Simulation summary

1. Sn9Si3O16 in #21, under biaxial strain of +3% in the (001) plane, other dimensions fixed: PBEsol energy relative to the unstrained cell 13.98 meV/atom, mean in-plane stress, positive in tension 4.747 GPa